First-principles data

Within r2SCAN+rVV10, Rh7Co2 (10-10) in P-31m, trigonal (film thickness 7.9 Å) (remark: not the ground state) is found to have a net spin moment of 0.9 μB per atom.
Within HISS, the (010) surface of TlFeBr3 in Pnma (7.6 Å film) is found to have a net spin moment of 0.8 μB per atom.
Within hybrid DFT (HSE06), CoNi5 in P-6m2, hexagonal is found to have a net spin moment of 1.0 μB per atom.
MnAg3Se4 (100) in I-42m, tetragonal (film thickness 11.7 Å) was studied in hybrid DFT (HSE06), where its net spin moment equals 0.2 μB per atom.
Within DFT (r2SCAN), TiCrIrZn (110) in F-43m, cubic (film thickness 6.4 Å) (remark: doubtful) is found to have a net spin moment of 0.8 μB per atom.
KPrO2 in R-3m, rhombohedral was studied in MGGAC, where its net spin moment equals 0.5 μB per atom.
Within DFT (r2SCAN), the (100) surface of Ir2CoNi in I-4m2 (5.4 Å film) is found to have a net spin moment of 0.9 μB per atom.
Within DFT (r2SCAN), TbPtP in P-6m2, hexagonal is found to have a net spin moment of 2.0 μB per atom.
spinel MnO2 (001) (film thickness 6.0 Å) was studied in DFT (r2SCAN) (remark: not the ground state), where its net spin moment equals 1.0 μB per atom.
Within DFT (r2SCAN), GdCuGe in P63/mmc, hexagonal is found to have a net spin moment of 2.4 μB per atom.
Within r2SCAN+rVV10, TiCr2MnO8 in Cm, monoclinic is found to have a net spin moment of 0.6 μB per atom.
MnRh2Al3 in P4/mmm, tetragonal was studied in DFT (r2SCAN), where its net spin moment equals 0.4 μB per atom.
Within HISS, CoNi4Cu5 in C2/m, monoclinic is found to have a net spin moment of 0.4 μB per atom.
Within MS0, a (010) film of Cr2B (around 7 angstroms thick, outermost chromium swapped out for molybdenum) (remark: doubtful) is found to have a net spin moment of 0.3 μB per atom.
Within r2SCAN+rVV10, Ni2H in P-3m1 is found to have a net spin moment of 0.2 μB per atom.
Within hybrid DFT (HSE06), TiTaO4 in P21/c is found to have a net spin moment of 0.2 μB per atom.
The (10-11) surface of MnSn in P6/mmm (7.4 Å film) was studied in DFT (PBEsol), where its net spin moment equals 1.3 μB per atom.
Within DFT (r2SCAN), Nb3MoIr6Co6 in Imm2, orthorhombic is found to have a net spin moment of 0.4 μB per atom.
Within SCAN+rVV10, Fe5Co3NiPd in Cm, monoclinic is found to have a net spin moment of 2.2 μB per atom.
A (001) film of CeSbTe (around 9 angstroms thick, outermost tellurium swapped out for sulfur) was studied in DFT (r2SCAN), where its net spin moment equals 0.3 μB per atom.
The (010) surface of La2Mn2CGe2 in C2/m (6.1 Å film) was studied in DFT (PBEsol), where its net spin moment equals 0.4 μB per atom.
V2MnPd8 (001) in C2/m, monoclinic (film thickness 11.7 Å) was studied in DFT (PBEsol) (remark: doubtful), where its net spin moment equals 0.2 μB per atom.
Cs2NaUCl6 in Fm-3m was studied in hybrid DFT (HSE06), where its net spin moment equals 0.3 μB per atom.
The (10-10) surface of Li3SmBi2 in P-3m1 (8.1 Å film) was studied in PBEsol+SOC, where its net spin moment equals 0.9 μB per atom.